We ran r2SCAN+rVV10 on the etch step (*Si)Si(OH)3 + H2O(g) → *SiH + Si(OH)4(g) (H2O breaking the last Si-Si back bond; once the site has reacted with 2 H2O) on (111)-oriented silicon in which every top surface atom carries one H atom (computational cell spanning 1.15 nm² in the surface plane) (remark: this method missed its lab check on barriers; may include the relief of strain in an etched pit) and found that its activation energy of the reverse reaction starting from the adsorbed products is 2.72 eV.